{"formula": "CaY2Ag3", "sg": "P4/mmm", "xc": "DFT (r2SCAN)", "atomic volume [Å³/atom]": 24.2}
{"formula": "AgMnOSe", "sg": "P4/nmm", "xc": "DFT (r2SCAN)", "atomic volume [Å³/atom]": 18.9}
{"formula": "AcCuSb2", "sg": "P4/nmm", "xc": "r²SCAN+rVV10", "atomic volume [Å³/atom]": 26.6}
{"formula": "L21 Ru2TaAl", "xc": "DFT (r2SCAN)", "atomic volume [Å³/atom]": 14.5}